Q: What does r²SCAN on HSE06 geometries give for In on Hf's site in HfO2 (space group Pca21) (charge +1, spin 1, about C1 symmetry, nucleus: O with 2 Hf at 2.03 to 2.14 Å, 1 O at 2.34 Å and 1 In at 2.44 Å, 2.97 Å from the atom with the most spin) (remark: a lower, rearranged state exists; the electron may be partly the host's own)?
A: The ¹⁷O NQCC is -8.29 MHz and the integrated spin magnetization in the atom's Voronoi volume is 0.484 electrons.

Task: estimate the r²SCAN on HSE06 geometries result for a complex of Hf at the Al position and Hf at the Al position in corundum (alumina) (charge 0, spin 1, about Ci symmetry, nucleus: O with 2 Al at 1.77 to 1.86 Å and 2 Hf at 2.07 to 2.11 Å, 2.07 Å from the atom with the most spin, mean of 2 alike) (remark: the ground state is unsure; the sign means little, as η is near 1).
Answer: ¹⁷O NQCC -1.80 MHz

Q: What does r²SCAN on HSE06 geometries give for a complex of the H interstitial and Y at the Hf position in tetragonal hafnium silicate (space group #141) (charge +1, spin 1/2, about C1 symmetry, nucleus: O with 1 Si at 1.60 Å and 2 Hf at 2.12 to 2.26 Å, 2.63 Å from the atom with the most spin) (remark: the sign means little, as η is near 1)?
A: The ¹⁷O NQCC is -1.99 MHz.

Q: What does r²SCAN on HSE06 geometries give for a complex of the H interstitial and Ca at the Zr position in monoclinic zirconia (space group #14) (charge 0, spin 1/2, about C1 symmetry, nucleus: O with 3 Zr at 2.11 to 2.17 Å and 1 O at 2.30 Å, 2.3 Å from the atom with the most spin) (remark: this charge is never the stable one)?
A: The ¹⁷O NQCC is -5.17 MHz and the integrated spin magnetization in the atom's Voronoi volume is 0.329 electrons.

Task: estimate the r²SCAN on HSE06 geometries result for Ni at the Ti position in rutile titanium dioxide (charge +1, spin 1/2, about C1 symmetry, nucleus: O with 1 Ni at 1.85 Å and 2 Ti at 1.93 to 2.00 Å, 3.71 Å from the atom with the most spin) (remark: this charge is never the stable one; the ground state is unsure).
Answer: ¹⁷O NQCC -6.55 MHz and integrated spin magnetization in the atom's Voronoi volume 0.004 electrons

Q: What does r²SCAN on HSE06 geometries give for Si on Hf's site next to interstitial O in HfZrO4 (space group Pc) (polar orthorhombic phase, Hf and Zr in alternate (001) planes, charge +1, spin 1/2, about C1 symmetry, nucleus: O with 1 O at 1.31 Å and 1 Si at 1.83 Å, part of the defect and with the most spin) (remark: this charge is never the stable one)?
A: The ¹⁷O NQCC is 12.3 MHz and the integrated spin magnetization in the atom's Voronoi volume is 0.516 electrons.

Task: estimate the r²SCAN on HSE06 geometries result for a complex of an O interstitial and Hf at the La position in A-type lanthanum oxide (charge 0, spin 1/2, about Cs symmetry, nucleus: O with 1 O at 2.13 Å and 5 La at 2.42 to 2.97 Å, with the most spin) (remark: this charge is never the stable one).
Answer: ¹⁷O NQCC -7.29 MHz and integrated spin magnetization in the atom's Voronoi volume 0.473 electrons

Task: estimate the r²SCAN on HSE06 geometries result for N on O's site next to N on O's site in cubic Y2O3 (space group Ia-3) (charge +2, spin 1, about C2 symmetry, nucleus: O with 4 Y at 2.18 to 2.37 Å, 3.45 Å from the atom with the most spin, mean of 2 alike).
Answer: ¹⁷O NQCC -1.15 MHz and integrated spin magnetization in the atom's Voronoi volume 0.015 electrons

Task: estimate the r²SCAN on HSE06 geometries result for a complex of an O interstitial and Zr at the Si position in α-quartz silica (charge +1, spin 1/2, about C1 symmetry, nucleus: O with 1 O at 1.31 Å and 1 Zr at 2.32 Å, part of the defect and with the most spin).
Answer: ¹⁷O NQCC 16.7 MHz and integrated spin magnetization in the atom's Voronoi volume 0.625 electrons

Q: What does r²SCAN on HSE06 geometries give for a complex of F at the O position and Al at the Ge position in α-quartz germanium dioxide (charge -1, spin 1/2, about C1 symmetry, nucleus: O with 2 Ge at 1.73 to 1.79 Å, 1.79 Å from the atom with the most spin, the higher in isotropic coupling's size of 2 such) (remark: this charge is never the stable one)?
A: The ¹⁷O NQCC is -6.38 MHz and the integrated spin magnetization in the atom's Voronoi volume is 0.137 electrons.

Task: estimate the r²SCAN on HSE06 geometries result for a complex of Ti at the Mg position and Sc at the Mg position in magnesium oxide (charge +1, spin 1, about C2v symmetry, nucleus: O with 5 Mg at 2.08 to 2.12 Å and 1 Ti at 2.16 Å, 2.16 Å from the atom with the most spin, mean of 2 alike) (remark: the sign means little, as η is near 1).
Answer: ¹⁷O NQCC 0.36 MHz

Task: estimate the r²SCAN on HSE06 geometries result for Cu on Zn's site next to Si on Zn's site in wurtzite ZnO (space group P63mc) (charge +2, spin 1/2, about C1 symmetry, nucleus: O with 1 Cu at 1.89 Å and 3 Zn at 1.95 to 2.03 Å, 1.89 Å from the atom with the most spin).
Answer: ¹⁷O NQCC -1.25 MHz and integrated spin magnetization in the atom's Voronoi volume 0.080 electrons